{"compound": "Ba2AlNbO6", "space_group": "Fm-3m", "method": "optPBE-vdW", "enthalpy of formation [eV atom⁻¹]": -3.24}
{"compound": "YGaAl2", "space_group": "P4/mmm", "method": "hybrid DFT (HSE06)", "enthalpy of formation [eV atom⁻¹]": -0.50}
{"compound": "PbNb2GaSb2", "space_group": "P-4m2", "method": "PET-OMat-S (machine-learned potential)", "enthalpy of formation [eV atom⁻¹]": -0.07}
{"compound": "La3Y3Li3Mg2Al", "space_group": "Imm2", "method": "DFT-PBEsol", "enthalpy of formation [eV atom⁻¹]": -0.04}
{"compound": "In2Ga2AlAs5", "space_group": "R3m", "method": "rev-vdW-DF2", "enthalpy of formation [eV atom⁻¹]": -0.27}
{"compound": "Ba2SrMg2Bi4", "space_group": "C2/m", "method": "DFT-PBEsol", "enthalpy of formation [eV atom⁻¹]": -0.77}
{"compound": "Sr2Ge3Al5", "space_group": "P-4m2", "method": "optB88-vdW", "remark": "doubtful: it includes the strain energy of another functional's geometry", "enthalpy of formation [eV atom⁻¹]": -0.29}
{"compound": "BaRhAl4Si2", "space_group": "P4/mmm", "method": "DFT-PBEsol", "enthalpy of formation [eV atom⁻¹]": -0.56}
{"compound": "AgHg2BSe4", "space_group": "Pmn21", "method": "BEEF-vdW", "enthalpy of formation [eV atom⁻¹]": -0.07}
{"compound": "YSc2GaN4", "space_group": "R3m", "method": "DFT (r2SCAN)", "enthalpy of formation [eV atom⁻¹]": -1.59}
{"compound": "Pt4Pd6LiAg", "space_group": "I4/mmm", "method": "MACE-MPA-0 (machine-learned potential)", "enthalpy of formation [eV atom⁻¹]": -0.10}
{"compound": "InAl2P2N", "space_group": "P3m1", "method": "DFT (LDA)", "remark": "doubtful: it includes the strain energy of another functional's geometry", "enthalpy of formation [eV atom⁻¹]": -0.49}
{"compound": "Sc2Ni4BCSi2", "space_group": "Amm2", "method": "hybrid DFT (HSE06)", "enthalpy of formation [eV atom⁻¹]": -0.52}
{"compound": "La4Pb3SiO4", "space_group": "I4mm", "method": "MACE-MPA-0 (machine-learned potential)", "enthalpy of formation [eV atom⁻¹]": -2.15}
{"compound": "Pb2TiSnO6", "space_group": "P4mm", "method": "MACE-MPA-0 (machine-learned potential)", "enthalpy of formation [eV atom⁻¹]": -1.99}
{"compound": "Cu2HgPbTe4", "space_group": "I-42m", "method": "SOGGA", "enthalpy of formation [eV atom⁻¹]": -0.03}
{"compound": "La2AuSi3", "space_group": "P-6m2", "method": "DFT-PBEsol", "enthalpy of formation [eV atom⁻¹]": -0.82}
{"compound": "V8Rh", "space_group": "I4/mmm", "method": "hybrid DFT (HSE06)", "enthalpy of formation [eV atom⁻¹]": -0.23}
{"compound": "BeZn3O4", "space_group": "I-42m", "method": "DFT (r2SCAN)", "enthalpy of formation [eV atom⁻¹]": -1.93}
{"compound": "AlIn3S4", "space_group": "Pm-3m", "method": "PET-OMat-S (machine-learned potential)", "enthalpy of formation [eV atom⁻¹]": -0.39}
{"compound": "Ag3Pt4Zn", "space_group": "I4/mmm", "method": "DFT (r2SCAN)", "enthalpy of formation [eV atom⁻¹]": -0.13}
{"compound": "V4CrFe", "space_group": "P4/mmm", "method": "hybrid DFT (HSE06)", "enthalpy of formation [eV atom⁻¹]": 0.18}
{"compound": "Cd3In3P3Se2S", "space_group": "Cm", "method": "MACE-MPA-0 (machine-learned potential)", "enthalpy of formation [eV atom⁻¹]": -0.42}
{"compound": "V4AuCuC2", "space_group": "P-6m2", "method": "hybrid DFT (HSE06)", "remark": "doubtful: it includes the strain energy of another functional's geometry", "enthalpy of formation [eV atom⁻¹]": -0.37}
{"compound": "HfTaCu", "space_group": "P4/nmm", "method": "hybrid DFT (HSE06)", "enthalpy of formation [eV atom⁻¹]": -0.06}
{"compound": "MgPt3In2", "space_group": "P-3m1", "method": "hybrid DFT (HSE06)", "remark": "doubtful: it includes the strain energy of another functional's geometry", "enthalpy of formation [eV atom⁻¹]": -0.73}
{"compound": "Sr3Al2As3P", "space_group": "C2", "method": "DFT (r2SCAN)", "enthalpy of formation [eV atom⁻¹]": -1.19}
{"compound": "FrKBrCl", "space_group": "P2/m", "method": "DFT (r2SCAN)", "enthalpy of formation [eV atom⁻¹]": -2.10}
{"compound": "Ge2BiSbS5", "space_group": "R3m", "method": "r²SCAN+rVV10", "enthalpy of formation [eV atom⁻¹]": -0.29}
{"compound": "Hg3SSe2", "space_group": "C2/c", "method": "BEEF-vdW", "enthalpy of formation [eV atom⁻¹]": -0.07}
{"compound": "PbZnS2", "space_group": "Pmn21", "method": "DFT-PBEsol", "enthalpy of formation [eV atom⁻¹]": -0.60}
{"compound": "TiPt8", "space_group": "I4/mmm", "method": "DFT (r2SCAN)", "enthalpy of formation [eV atom⁻¹]": -0.49}